First-principles data

Crystal, System, Method, Remark, Result
bare C54-TiSi2(001), "surface Ti atom (bonded to H and 8 Si, and to C of the adsorbate; level with the adsorbate-free surface's top heavy atom; one of 2 alike) beside intact adsorbed Ta(NMe2)5, coverage 0.64 per nm²", PBEsol ΔSCF on r2SCAN+rVV10 geometries, "its lab check passed, but had no case like this; the thin slab distorts; the surface is metastable, as it has a lower form; at best metastable, as a reacted form is lower", E_B(Ti 2p3/2) − E_B(substrate Ti 2p3/2) 0.44 eV
bare TiN(100), "surface Ti atom (bonded to 5 N, and to Si of the adsorbate; level with the adsorbate-free surface's top heavy atom) beside intact adsorbed SiH3, coverage 0.86 per nm²", PBEsol ΔSCF on r2SCAN+rVV10 geometries, "its lab check passed, but had no case like this", E_B(Ti 2p3/2) − E_B(substrate Ti 2p3/2) 0.04 eV
hydroxylated (001) surface of anatase TiO2 with 4.7 terminal OH groups per nm², "Ti atom (in Br3Ti; bonded to 3 Br, and to 2 O of the surface) of the adsorbed product of the step O-H* + TiBr4 → O-TiBr3* + HBr, surface concentration Γ = 0.78 nm⁻²", PBEsol ΔSCF on r2SCAN+rVV10 geometries, "its lab check passed, but had no case like this; the real surface's full reconstruction is left out; the product may have lower forms; less sure for a transition metal in a compound", E_B(Ti 2p3/2) − E_B(substrate Ti 2p3/2) -0.43 eV
F-covered Si(100)-p(2×1) with all dimers doubly occupied (one F per dimer Si), "Ti atom (bonded to 4 N, and to F of the surface) of intact adsorbed Ti(NMe2)4, surface concentration Γ = 0.85 nm⁻²", PBEsol ΔSCF on r2SCAN+rVV10 geometries, "not checked against measurements; partly dissociated, with a bond stretched by over 18%; at best metastable, as a reacted form is lower; less sure for a transition metal in a compound", core-level Ti 2p3/2 binding-energy shift (relative to Ti bonded to 4 N in gaseous Ti(NMe2)4) 1.29 eV